DFT results

| Crystal | Symmetry | System | Theory | Remark | Result |
|---|---|---|---|---|---|
| LaScS3 | Cmcm | - | HSE06 hybrid DFT | - | computed lowest direct bandgap 1.862 eV |
| trigonal InAl2NAs2 | P3m1, #156 | -1% equibiaxial strain in (0001) | r2SCAN meta-GGA | - | min. optical phonon freq. at Γ (imag. as negative) 58.26 cm-1 |
| tetragonal Rb2AgTeH | P4/mmm, #123 | - | r2SCAN meta-GGA | - | DOS within ~0.4 eV of EF 0.210 states/eV per atom |
| tetragonal CsNaOsO4 | I-4, #82 | - | GGA-PBEsol | without LO-TO splitting | highest Γ-point phonon frequency 888 cm-1 |
| rhombohedral LaYSeTe | R3m, #160 | - | HSE12s | - | computed bandgap energy 0.00 eV |
| orthorhombic HfZrTa2N4 | Pmm2, #25 | - | r2SCAN+rVV10 | - | heat of formation -1.64 eV per atom |
| BaAgC2 | P4/mmm | - | r2SCAN meta-GGA | - | DOS within ~0.2 eV of EF 0.937 states/eV per atom; polarization-averaged intraband plasma energy 3.322 eV; ab-plane unscreened plasma frequency 3.530 eV; c-axis Drude plasma frequency 2.862 eV; mean ρ0 × λ over crystal directions 14.10 10⁻¹⁶ Ω m²; resistivity–mean free path product in the basal plane 12.85 10⁻¹⁶ Ω m² |
| orthorhombic NiYSe | Amm2, #38 | - | GGA-PBEsol | - | heat of formation -1.13 eV per atom |
| monoclinic Ti2Bi5S12 | C2/m, #12 | - | r2SCAN meta-GGA | without LO-TO splitting | highest Γ-point phonon frequency 361 cm-1 |
| tetragonal RbK2TaSe4 | I-42m, #121 | - | r2SCAN+D3(BJ)-ATM | - | computed bandgap energy 2.49 eV |
| Mg2SeTe | P3m1 | -0.5% biaxial strain in the (0001) plane | r2SCAN meta-GGA | - | cell volume per atom 29.6 Å3/atom |
| triclinic KB3S5 | P1, #1 | - | BEEF-vdW | - | bulk modulus B 25 GPa |
| orthorhombic RbKNaTiOF5 | Imm2, #44 | - | GGA-PBEsol | - | Debye temperature from elastic constants 366.7 K |
| SrZrF6 | Fm-3m | - | PET-MAD-S 1.6 (machine-learned potential) | - | heat of formation -4.13 eV per atom |
| monoclinic KAuICl | Cm, #8 | - | HSE06 hybrid DFT | - | computed bandgap energy 4.23 eV |
| tetragonal Ti2FeH2 | I4/mmm, #139 | - | RPA@r2SCAN | - | heat of formation -0.37 eV per atom |
| tetragonal Rh2Cu3 | I4/mmm, #139 | under an applied pressure of 16 GPa | r2SCAN meta-GGA | - | unit-cell edge length a 2.618 Å; length of lattice vector c 17.11 Å; calculated density 11.23 g/cm³; average nearest-neighbor distance 2.496 Å; shortest Cu–X distance (X in the first shell) 2.420 Å; maximum distance from Cu to its first-shell neighbors 2.618 Å |
| MgZn3SeTe3 | R3m | - | PET-MAD-S 1.6 (machine-learned potential) | - | bulk modulus B 47 GPa |
| monoclinic Ga2AlPAs2 | Cm, #8 | - | r2SCAN meta-GGA | - | unit-cell edge length a 13.13 Å; b 3.959 Å; length of lattice vector c 5.599 Å; calculated density 4.379 g/cm³; average nearest-neighbor distance 2.396 Å; lattice angle β of the conventional cell 115.2 deg |
| Sn3MgSSe3 | R3m | - | PET-OMat-S (machine-learned potential) | - | modulus of rigidity (Hill average) 18.19 GPa; isotropic Young's modulus in the Voigt–Reuss–Hill (VRH) scheme 46.66 GPa; C11 62.30 GPa; C12 27.77 GPa; C13 24.29 GPa; C33 47.87 GPa |
| SiGe7 | I-42m | - | GGA-PBEsol | - | computed lowest direct bandgap 0.325 eV |
| MgHgS2 | R3m | at 2 GPa | GLLB-SC | - | computed lowest direct bandgap 1.913 eV |
| RuAu | P4/nmm | - | GGA-PBEsol | - | cell volume per atom 15.2 Å3/atom |
| YNbO4 | P21/c | - | SevenNet-0 (machine-learned potential) | - | heat of formation -3.04 eV per atom |